Within DFT-PBEsol, TiGeSi in F222 (+3% uniaxial strain along [100]) is found to have a volume of 15 A^3/atom.